Computed values

the reaction CH3OH* → CH2OH* + H* on Ru(0001) precovered with 1.9 (EtCp) per nm² (1.59 nm² cell) was studied in r2SCAN+rVV10//rev-vdW-DF2 (remark: not checked against measurements), where its ΔE_rxn (species adsorbed separately) equals -0.49 eV. Within HSE06, Nb3Te4 (space group P63/m, No. 176) (DFT-r2SCAN optimised crystal structure) (remark: without dispersion, so weakly bound layers or chains may lie too far apart) is found to have a ρλ along the a axis at constant λ of 503 ×10⁻¹⁶ Ω m², a (ρ₀λ)_c, constant mean free path of 17.8 ×10⁻¹⁶ Ω m² and a ρ·λ (constant-MFP model, with ρ taken as 3/Tr σ) of 49.9 ×10⁻¹⁶ Ω m². Hydrogen interstitial migration in CuAl2 (space group I4/mcm, No. 140) was studied in r2SCAN+rVV10 on rescaled r2SCAN geometries (remark: not checked against measurements; in at least one functional the barrier is too small to resolve), where its migration energy E_m along [001] excluding zero-point energy equals 0.06 eV and its ZPE-corrected migration barrier in the [001] direction (ZPE from r2SCAN) equals 0.00 eV. the aqueous oxidation of the Si-Si bond of Si(SiH3)2(OH)-SiH3 (a cluster model of silicon) by peracetic acid with HF (+3 explicit H2O, [preassociated etchant] = 1 M, stepwise oxidation) was studied in B3LYP-D4/C-PCM (remark: this method missed its lab check), where its Gibbs free energy at 25 °C of the upper point relative to the lower point (points taken from the ωB97M-V barrier) equals 87.5 kJ/mol.